Calculated properties

Within DFT (r2SCAN), titanium niobium tin arsenide (TiNbSn$_2$As$_2$) (space group P4mm, tetragonal) (+3% (001) biaxial strain) is found to have an atomic volume of 20.8 Å3/atom. Within DFT (r2SCAN), Pb$_4$Hg$_3$S$_6$Se (space group R3m, rhombohedral) (using the Cd$_4$Hg$_3$S$_6$Se cell parameters) is found to have an average nearest-neighbor distance of 2.596 angstrom and an average Pb-site bond length (4 nearest neighbors) of 2.754 angstrom. Within DFT (r2SCAN), the Mn-Rh-Cu compound MnRh$_5$Cu$_2$ (space group I4/mmm, tetragonal) (-0.8% (100) biaxial strain) is found to have a magnetic moment of 0.32 Bohr magnetons per atom. manganese bismuth phosphide (Mn$_6$Bi$_2$P) (space group P$\bar{6}$2m, hexagonal) was studied in DFT (r2SCAN), where its ρ$_{calc}$ equals 8.206 g/cm^3, its average nearest-neighbor distance equals 2.517 angstrom, its a-axis lattice constant equals 6.953 angstrom, its lattice parameter c equals 3.763 angstrom and its average distance from the Mn site to its first coordination shell equals 2.767 angstrom. manganese tin selenide (MnSnSe$_4$) (space group P2/m, monoclinic) (uudd state) was studied in rVV10, where its magnetic moment equals 0.00 Bohr magnetons per atom. CoCu (space group Pm-3m) was studied in DFT (r2SCAN), where its ρ$_{calc}$ equals 9.135 g/cm^3, its average nearest-neighbor distance equals 2.436 angstrom, its a-axis lattice constant equals 2.813 angstrom and its average Co-site bond length (8 nearest neighbors) equals 2.436 angstrom. Within rev-vdW-DF2, AsSb (space group P6$_3$/mmc, hexagonal) is found to have a ΔE$_f$ of 0.12 eV atom⁻¹. Within hybrid DFT (HSE06), In4N2AsSb (space group P-4m2) (remark: doubtful: it includes the strain energy of another functional's geometry) is found to have a ΔE$_f$ of 0.16 eV atom⁻¹. magnesium gallium tin oxide (MgGa$_2$SnO$_6$) (space group P$\bar{3}$m1, trigonal) was studied in MACE-MPA-0+D3(BJ) (machine-learned potential), where its elastic constant C$_{44}$ equals 17.92 GPa and its ν$_{VRH}$ equals 0.240. zirconium molybdenum oxide (ZrMo$_2$O$_8$) (space group P$\bar{3}$m1, trigonal) (at p = 6 GPa) was studied in DFT (LDA), where its conduction-band effective mass equals 0.84 m_0. Within DFT (PBEsol), Mn2Co3Pt2Ni (space group I-4m2) is found to have a theoretical E$_g$ of 0.00 eV. Within PET-OMat-S (machine-learned potential), Pd2Ge3 (space group P63/mmc) (remark: without LO-TO splitting) is found to have a maximum zone-center phonon frequency (no LO-TO splitting) of 192 1/cm. Sr2LiAgIn4Si2 (space group Amm2) was studied in PET-OMat-S (machine-learned potential) (remark: without LO-TO splitting), where its maximum zone-center phonon frequency (no LO-TO splitting) equals 443 1/cm. copper nickel tin selenide (CuNiSnSe$_4$) (space group Imma, orthorhombic) was studied in MACE-MPA-0 (machine-learned potential), where its atomic volume equals 21.6 Å3/atom. ScSeCl$_7$ (space group P1, triclinic) was studied in PET-MAD-S 1.6+D3(BJ) (machine-learned potential) (remark: without LO-TO splitting), where its maximum zone-center phonon frequency (no LO-TO splitting) equals 430 1/cm. potassium niobium sulfide (KNbS$_3$) (space group Amm2, orthorhombic) was studied in DFT (PBEsol), where its a-axis lattice constant equals 4.632 angstrom, its b-axis length equals 6.900 angstrom, its lattice parameter c equals 7.172 angstrom, its ρ$_{calc}$ equals 3.306 g/cm^3, its average nearest-neighbor distance equals 2.475 angstrom and its maximum first-shell Nb–neighbour separation r$_{max}$ equals 2.426 angstrom. Ti3S4Te2 (space group P-3m1) was studied in PET-MAD-S 1.6 (machine-learned potential) (remark: doubtful: it includes the strain energy of another functional's geometry), where its ΔE$_f$ equals -1.31 eV atom⁻¹. Within PET-OMat-S (machine-learned potential), potassium niobium sulfide (KNbS$_2$) (space group P$\bar{6}$m2, hexagonal) is found to have a ΔE$_f$ of -1.18 eV atom⁻¹. Within hybrid DFT (HSE06), lanthanum gold oxide (LaAuO$_2$) (space group Pnnm, orthorhombic) is found to have a ΔE$_f$ of -2.14 eV atom⁻¹. Zr4TaN4 (space group I4/m) was studied in DFT (PBEsol), where its theoretical E$_g$ equals 0.00 eV. Within DFT (r2SCAN), TaAu3 (space group Pmmn) (on the lattice of ZrAu3) is found to have a theoretical E$_g$ of 0.00 eV. Within EV93, SnB$_2$O$_3$F$_2$ (space group P31m, trigonal) is found to have a m$_h$* (harmonic average over directions) of 1.596 m_0. Within RPA@r²SCAN, TeAsI (space group P3m1, trigonal) is found to have a ΔE$_f$ of -0.18 eV atom⁻¹. Within DFT (r2SCAN), In$_3$GaTe$_3$Se (space group Cm, monoclinic) ([010] axis strained uniaxially by -0.75%) is found to have an a-axis lattice constant of 14.31 angstrom, a b-axis length of 4.273 angstrom, a lattice parameter c of 7.435 angstrom, a ρ$_{calc}$ of 6.514 g/cm^3, an average nearest-neighbor distance of 2.955 angstrom and a minimum first-shell distance around Se of 2.888 angstrom.